First-principles data

Crystal & Space group & Functional & Result \\
\hline
LaZnAs2 & P4/nmm & r²SCAN & average interband ε₂ between 800 and 2500 nm 23 \\
Ta2Ni2Ir & P4/mbm & r²SCAN & intensity reflection coefficient at 450 nm 50 %; intensity reflection coefficient at 550 nm 50 %; intensity reflection coefficient at 633 nm 51 %; intensity reflection coefficient at 650 nm 52 % \\
SrNiAsH & P4/nmm, tetragonal & r²SCAN & avg. Bader charge (Sr) 1.46 e; avg. Bader charge (Ni) 0.02 e; avg. Bader charge (As) -0.73 e; avg. Bader charge (H) -0.74 e \\
Hf$_{2}$RhAl$_{3}$ & P6$_{3}$/mmc, hexagonal & r²SCAN & hafnium site moment 0.37 μB; rhodium site moment 0.16 μB \\